First-principles data

Within DFT-HSE06, Nb$_3$ZrC$_4$ in I4/mmm, #139 is found to have an average DOS within approximately ±0.2 eV of the Fermi level of 0.283 states/eV per atom. Within PET-MAD-S 1.6 (machine-learned potential), IrWGe in F$\bar{4}$3m, #216 is found to have an enthalpy of formation of -0.05 eV per atom. SnSe$_2$O$_6$ in P2$_1$/c, #14 was studied in DFT-PBEsol (remark: without LO-TO splitting), where its highest phonon wavenumber at q = 0 (without LO–TO splitting) equals 849 cm-1. Within DFT-PBEsol, ZnBa$_2$H$_6$ in P$\bar{3}$m1, #164 (+2.4% biaxial strain in the (0001) plane) is found to have a strain energy of 5.093 meV/atom and a direction-averaged in-plane stress σ$_{ip}$ (positive for tension) of 2.569 GPa. Within DFT-PBEsol, K$_2$N$_3$Br in P4/mbm, #127 is found to have a CBM effective mass of 0.70 mₑ. Within DFT-r2SCAN, NiPdGe$_2$Si$_2$ in R$\bar{3}$m, #166 is found to have a mean atomic volume of 15.7 Å3/atom. Within WC, TaRbF$_6$ in Fm$\bar{3}$m, #225 (+2% uniaxial strain along [001]) is found to have a calculated band-gap energy of 6.57 eV. Within DFT-r2SCAN, Ga$_4$N$_2$PAs in P3m1, #156 is found to have an average DOS within approximately ±0.2 eV of the Fermi level of 0.064 states/eV per atom.